Calculated properties

[RPBE//rev-vdW-DF2] adlayer of Cp on Si-terminated hexagonal MoSi2(10-11), A = 1.78 nm² (remark: not checked against measurements; the surface itself rearranges): mean formation energy per adsorbate (2.2 per nm², against CH4(g) and H2(g)) = 7.05 eV, mean formation energy per adsorbate (2.8 per nm², against CH4(g) and H2(g)) = 7.12 eV, mean formation energy per adsorbate (3.4 per nm², against CH4(g) and H2(g)) = 7.12 eV, mean formation energy per adsorbate (3.9 per nm², against CH4(g) and H2(g)) = 7.23 eV, mean formation energy per adsorbate (4.5 per nm², against CH4(g) and H2(g)) = 7.41 eV, mean formation energy per adsorbate (5.6 per nm², against CH4(g) and H2(g)) = 7.98 eV
[rev-vdW-DF2] CN* on Ru(10-15), A = 1.35 nm² (remark: the surface itself rearranges; a forced packing, past saturation): mean formation energy per adsorbate (17.7 per nm², against CH4(g), NH3(g) and H2(g)) = 2.98 eV
[rev-vdW-DF2] BH* on Mo(110), A = 1.12 nm² (remark: at best metastable in rev-vdW-DF2): mean formation energy per adsorbate (23.2 per nm², against BH3(g) and H2(g)) = -1.42 eV
[RPBE//rev-vdW-DF2] an adlayer of TiCp on Si-terminated C49-TiSi2(021) (axes a < c < b), 1.9 nm² cell (remark: not checked against measurements): mean formation energy per adsorbate (3.7 per nm², against Ti(s), CH4(g) and H2(g)) = 5.18 eV, mean formation energy per adsorbate (4.2 per nm², against Ti(s), CH4(g) and H2(g)) = 5.46 eV